DFT results

crystal, case, method, remark, "nearest-neighbour Fe–C distance, charge state +1 [Å]", iron displacement from the lattice site in the +1 charge state [Å], "nearest-neighbour Fe–C distance, charge state 0 [Å]", iron displacement from the lattice site in the 0 charge state [Å]
4H-silicon carbide, "iron substitutional on silicon (Fe_Si), Wyckoff 2b site, 4-fold coordinated by C, mean neighbour distance 1.89 Å", r²SCAN, this charge state isn't settled, 1.88, 0.02, 1.89, 0.01